DFT results

1. lone Mo adatom on the Ga-alloyed Cu(111) surface, with Ga in 25% of top-layer sites: PBEsol (remark: the same calculation in r2SCAN+rVV10 missed its lab check on metal adatoms; the added element's arrangement is assumed) ΔE<sub>ads</sub> from the free atom (negative = exothermic) -2.868 eV